According to r²SCAN, As on O's site in β-Ga2O3 in C2/m (on the 4i site with 3 Ga neighbours at a mean 1.87 Å) has a d_min(As–Ga), q = -1 of 2.24 Å and a displacement of As from the lattice site in charge state -1 of 0.63 Å.